NbRb2FrTe4 [I-42m]
functional: HSE06 hybrid DFT
formation energy from the elements: -0.90 eV atom⁻¹

Mo3ReS8 [Imm2]
functional: r2SCAN+D3(BJ)
formation energy from the elements: -0.91 eV atom⁻¹

Cr7V [P4/mmm]
functional: TPSS
remark: doubtful: it includes the strain energy of another functional's geometry
formation energy from the elements: -0.02 eV atom⁻¹

Bi2Np [Cmce]
functional: MACE-MPA-0 (machine-learned potential)
formation energy from the elements: 0.01 eV atom⁻¹

NiTa4 [I4/m]
functional: MACE-MPA-0 (machine-learned potential)
formation energy from the elements: -0.01 eV atom⁻¹

Hg5ZnBe2S8 [C2]
functional: HSE06 hybrid DFT
formation energy from the elements: -0.51 eV atom⁻¹

Sn5Se7 [P-3m1]
functional: DFT-LDA
remark: doubtful: it includes the strain energy of another functional's geometry
formation energy from the elements: -0.37 eV atom⁻¹

Al3InN2P2 [Cmm2]
functional: HSE06 hybrid DFT
remark: doubtful: it includes the strain energy of another functional's geometry
formation energy from the elements: -0.60 eV atom⁻¹